{"compound": "PbSrRu₂O₆", "space_group": "Fm3̄m", "method": "PBEsol", "electron spin polarization in an energy window around E_F [%]": 14.93}